Hg2Zn3S2Te3 (space group R3m), +0.5% biaxial strain in the (10-10) plane by DFT (r2SCAN) → lowest optical-branch frequency at the BZ center (negative for an imaginary mode) 18.92 cm⁻¹
K-Ca-Cd-Bi compound K2CaCdBi2 (space group P-4m2) by PET-MAD-S 1.6 (machine-learned potential) → max. Γ phonon freq. (computed cell) 196.5 cm⁻¹
cesium niobium bismuth oxide Cs3Nb2BiO9 (space group P-3m1) by DFT (PBEsol) → average volume per atom 14.4 Å3/atom
Ti2VGe2Si4 (space group C222) by DFT (r2SCAN) → λ 0.248, electronic MFP λ_e (T = 300 K) 12.19 nm